Calculated properties

PBEsol, with HSE06's band energies predicts that alpha-GeTe (R3m, no. 160) (carriers: holes) has a thermopower magnitude at a hole density of 10¹⁸ cm⁻³ from the same model of 440 μV K⁻¹ and a m*_DOS,h (HSE06 bands) of 0.88 m_0. PBEsol, with HSE06's band energies predicts that rhombohedral Al4C3 (R-3m) has a thermopower magnitude at a hole density of 10¹⁸ cm⁻³ from the same model of 620 μV K⁻¹, a m*_DOS,h (HSE06 bands) of 3.82 m_0 and a μW for holes of 160 cm²/Vs.